{"compound": "HfBeN2", "space_group": "R-3m", "method": "r2SCAN", "magnetic moment [μB per atom]": 0.00}
{"compound": "Ge2SeCl2", "space_group": "R3m", "method": "r²SCAN+D4", "calculated minimum direct band gap [eV]": 1.50}
{"compound": "Sc3S4", "space_group": "Cmmm", "method": "isotropic Eliashberg theory in r²SCAN", "isotropic Eliashberg Tc (r2SCAN) [K]": 0.0}
{"compound": "SrSe3", "space_group": "Pca21", "method": "r²SCAN+rVV10", "crystal density [g/cm^3]": 4.75, "energy relative to the most stable decomposition products [meV per atom]": 48, "atomisation energy per atom [eV per atom]": 3.66}